{"compound": "rhombohedral In5Te2SeS2", "space_group": "R-3m", "system": "(11-20) face, 6.2 Å film", "method": "r2SCAN+SOC", "remark": "doubtful: it includes the strain energy of another functional's geometry", "surface energy [J/m2]": 0.26}
{"compound": "cubic ZrRuRhGa", "space_group": "F-43m", "system": "(110) face, 8.8 Å film", "method": "r2SCAN", "surface energy [J/m2]": 2.10}
{"compound": "kotulskite (PdTe)", "space_group": "P63/mmc", "system": "(11-20) surface, 10.4 Å film", "method": "vdW-DF3-opt1", "surface energy [J/m2]": 0.75}
{"compound": "orthorhombic ordered PtGe0.5Sn0.5", "space_group": "Pmmn", "system": "(100) face, 4.0 Å film", "method": "PBEsol", "surface energy [J/m2]": 0.94}